First-principles data

r2SCAN run on MgNiO3 (R-3) (remark: doubtful) finished: CBM effective mass = 4.14 m0